Calculations on WRhNi6 [I4/mmm] with GGA-PBEsol yield a compression modulus of 251 GPa.
Calculations on a neutral Mg vacancy defect in Pd₆WMg [P4/mmm] (32 atoms per supercell) with HSE yield a mean density of states in a window of roughly ±0.4 eV centred on EF of 0.240 states/eV per atom.
Calculations on Al₄CuAg [P3m1] with r²SCAN yield a lattice parameter a of 2.824 Å, a length of lattice vector c of 13.36 Å, a mass per unit volume of 5.029 g/cm3, an average distance from each atom to its closest neighbor of 2.707 Å and a closest atom–atom distance of 2.531 Å.
With GGA-PBEsol, we obtain for Sr4CaS5 [I4/mmm] (remark: without LO-TO splitting) an ω_max(Γ) of 288 cm-1.